DFT results

Compound, Space group, Case, Functional, Remark, Result
tetragonal Cr2CuO4, "I41/amd, tetragonal", "gallium-for-copper substitution, 1 of 4 replaced", r2SCAN meta-GGA, -, DOS within ~0.4 eV of EF 0.339 states/eV per atom; spin polarization near EF 98.85 %; M_tot per cell 22 μ_B; highest spin moment of any atom 2.545 μ_B
Pb8S3SeTe4, "R-3m, rhombohedral", "neutral antisite selenium on the sulfur sublattice, supercell size: 32 atoms, reference: pure elements", AM05, doubtful: it includes the strain energy of another functional's geometry, formation energy E_f -0.20 eV
RuTe2Zr6, "P31m, trigonal", "phosphorus-for-tellurium substitution, 1 of 6 replaced", r2SCAN meta-GGA, -, unit-cell parameter a 7.814 Å; lattice constant c 3.621 Å; mean distance between the dopant and its 9 nearest neighbours 2.867 Å; change in cell volume per atom -1.866 %
CaCr2Se4, "P2/m, monoclinic", "vanadium-for-chromium substitution (site 2 of 2), 1 of 8 replaced", GGA-PBEsol, -, M_tot per cell 23 μ_B; highest spin moment of any atom 2.942 μ_B
W2Rh9Zn, P4/mmm, "Ga substituting for Zn, 1 in 4", r2SCAN+D3(BJ)-ATM, -, DOS within ~0.4 eV of EF 0.687 states/eV per atom
CaLa2Zn, Immm, "(001) surface, 6.1 Å film", r2SCAN+SOC, -, E_surf 0.95 J/m2
CaPb2S4Sn, "P2/m, monoclinic", -, MACE-MPA-0 (machine-learned potential), -, formation energy per atom -0.89 eV/atom
TiV2WN2, Imm2, "(100) surface, 3.9 Å film", HSE12, doubtful: it includes the strain energy of another functional's geometry, E_surf 1.80 J/m2